First-principles data

At the HSE06 ΔSCF on r2SCAN+rVV10 geometries level, a surface O atom (bonded to 4 La; 3.4 Å below the adsorbate-free surface's top heavy atom) beside reacted SiCl4 (split into Cl3Si (on O) and Cl (on La)) on hydroxylated hexagonal La₂O₃(0001) surface at a coverage of 10.0 OH nm⁻² (surface coverage 0.83 nm⁻²) (remark: its lab check passed, but had no case like this; one of several forms of this termination; the surface is metastable, as it has a lower form; the substrate's O line converged slowly; other products may be lower; a little less sure, as it converged slowly) shows an O 1s chemical shift referenced to the substrate's own O 1s line of -0.51 eV.
At the r2SCAN on an unrelaxed geometry taken from a crystal level, gaseous Fe3(CO)9Te2 (from the crystal with space group P1̄, 2 formula units per primitive cell) shows an energy of S = 1 above S = 0 of 153 kJ mol⁻¹, an energy of S = 2 above S = 0 of 320 kJ mol⁻¹, an energy of S = 3 above S = 0 of 486 kJ mol⁻¹, an energy of S = 4 above S = 0 of 726 kJ mol⁻¹, an energy of S = 5 above S = 0 of 953 kJ mol⁻¹ and an energy of S = 6 above S = 0 of 1272 kJ mol⁻¹.
According to DFT-HSE06, calcium incorporated on the aluminum sublattice neighboring zinc incorporated on the aluminum sublattice in alpha-Al₂O₃ (space group #167) (charge -1, spin 1/2, about C1 symmetry, nucleus: Al with 6 O at 1.85 to 1.98 Å, 1.85 Å from the atom with the most spin) (remark: the isotropic part lacks core polarization) has a ²⁷Al isotropic hyperfine coupling constant of -14.1 MHz and an axial part b of the aluminum-27 hyperfine interaction (A∥ = A_iso + 2b) of 0.77 MHz.
According to DFT-r2SCAN, an O atom (bonded to 3 In; 2.95 Å from the defect) at an O vacancy with one H 3.3 Å away (charge -1; as H on metal; the missing O was bonded to 3 In and 1 Zn; the metals nearest to the vacant site are In at 1.8 Å, In at 1.9 Å, In at 2.0 Å, In at 3.4 Å and In at 3.5 Å) in non-crystalline In-Zn oxide of metal composition In:Zn = 2:1 (remark: such values missed their lab check; a learned potential made the glass; metals trap two of the electrons, and in HSE06 such forms are almost never as stable as charge +1) has a ¹⁷O QCC (C_Q) of 5.53 MHz and a quadrupole asymmetry parameter η of 0.32.
At the optB88-vdW//rev-vdW-DF2 level, the reaction HCO* → CH* + O* on Hf/N-terminated HfN(100) (remark: the same calculation in rev-vdW-DF2 missed its lab check) shows a forward activation barrier from the adsorbed reactant of 1.35 eV.
At the r2SCAN+rVV10 level, layered hexagonal (held flat) AlN with Zn on 16.7% of the cation sites and Ti on 16.7% of the cation sites (clamped to the wurtzite phase's (0001) plane at +1% biaxial strain, one quasi-random Al32Zn8Ti8N48 cell) shows an average Bader charge per Al atom of 2.52 e, an average Bader charge per Zn atom of 1.14 e, an average Bader charge per Ti atom of 2.04 e and an average Bader charge per N atom of -2.21 e.
According to RPBE on r2SCAN geometries, La migration by the vacancy mechanism in ScAl (space group Pm-3m) (starting from La on Al's site and a vacancy of Al, whose lowest pair has La moved to Sc's site, rich limits set by the pure elements or spontaneous vacancies, ignoring other compounds) (remark: the same calculation in r2SCAN missed its lab check; the whole cell distorts, so it may depend on the cell's size; may not be converged with the cell's size; an upper bound; diffusion in real samples may be far faster) has a Sc-rich activation energy for diffusion via equilibrium vacancies of 2.05 eV and an Al-rich activation energy for diffusion via equilibrium vacancies of 2.91 eV.
At the PBEsol ΔSCF on r2SCAN+rVV10 geometries level, a Ru atom (in HO3Ru; bonded to 3 O, and to 2 Ge of the surface) of reacted RuO4 (split into GeHO3Ru (with GeH from the slab, on Ge) and O (on Ge)) on (2×1)-reconstructed Ge(100) surface with each dimer atom capped by one H (surface coverage 0.78 nm⁻²) (remark: its lab check passed, but had no case like this; its calibration, in a metal, may not carry over; other products may be lower; less sure, as electrons probably drifted into a level that the hole pulls down; less sure for a transition metal in a compound) shows a binding energy E_b of the ruthenium 3d5/2 level with respect to the vacuum level of the surface without adsorbates (calibrated to one measured line) of 286.49 eV.
At the DFT-r2SCAN level, vanadium incorporated on the gallium sublattice in beta-Ga₂O₃ (Ga site with 6 O ligands, mean bond length 2.00 Å, net spin moment 0 μB when the charge is +2 and 1 μB when it is +1, metastable geometry at charge +2) (remark: such energies were too low in their lab check) shows a vertical luminescence energy for conduction-band electron capture, initial defect charge +2 of 1.32 eV.
According to LAK ΔSCF on r2SCAN geometries, an O atom (neighbours In at 2.16 Å (which has 5 O), In at 2.21 Å (6 O), In at 2.27 Å (6 O), In at 2.29 Å (6 O)) in non-crystalline In-Zn oxide of metal composition In:Zn = 5:1 (melt-quench model no. 4, without defects) (remark: not checked against measurements; a learned potential made the glass) has a ΔBE(O 1s) relative to the O mean in the defect-free film of 0.04 eV.
According to DFT-r2SCAN, zinc incorporated on the indium sublattice in bixbyite In₂O₃ (space group #206) (In site with 6 O ligands, mean bond length 2.19 Å, net spin moment 1 μB when the charge is 0 and 0 μB when it is -1, metastable geometry at charge 0) (remark: the same atoms are lower as another defect; this method missed its lab check) has a charge-state transition level (0/-) referenced to the VBM of 0.52 eV and a charge-state transition level (0/-) under the CBM of 1.14 eV.
According to r2SCAN+rVV10, the reaction O-H* + GaCl3 → O-GaCl2* + HCl (first ligand exchange) on OH-terminated amorphous InGaZnO₄ (6.9 OH nm⁻²) (lateral cell size 1.16 nm²) (remark: not checked against measurements; includes a rearrangement of the surface; one patch of a glass that a learned potential made) has a binding energy of the reactant to the surface (negative if bound) of -2.32 eV.